Calculated properties

Compound; Symmetry; System; Functional; Average outward displacement of the defect's nearest neighbors [angstrom]; max. displacement of host atoms [angstrom]
TaWSe3Te; P-6m2; neutral Se vacancy (site 3 of 3), 36-atom cell; r2SCAN+rVV10; -0.001; 0.085
rhombohedral intermetallic Sr3MgAl8; R3m, no. 160; neutral missing Mg atom, calculated in a cell of 48 atoms; r2SCAN; 0.024; 0.253
trigonal Ba2Au6Ge3 (barium gold germanide); P31m, no. 157; neutral antisite Ge on the Au sublattice (4-fold site), calculated in a cell of 33 atoms; r2SCAN; -0.093; 0.226
TiNbMo2Al12; I4/mmm; neutral Mo-on-Al antisite (next to 8 Al, 2 Nb and 2 Ti), 32-atom cell; r2SCAN; -0.009; 0.035
orthorhombic ordered In0.75Ga0.25As; Pmm2, no. 25; neutral missing Ga atom, calculated in a cell of 32 atoms; r2SCAN; -0.167; 0.233
In2B2PAs3; Cm; neutral As-on-B antisite (site 1 of 2), 32-atom cell; r2SCAN; 0.431; 1.084
tetragonal Ca2Ni3GaGe4 (calcium nickel gallium germanide); P-4m2, no. 115; neutral missing Ni atom (5-fold site), calculated in a cell of 30 atoms; r2SCAN; -0.008; 0.234
CoNi2Ga6; P-3m1; neutral Co-on-Ni antisite, 36-atom cell; r2SCAN; -0.020; 0.023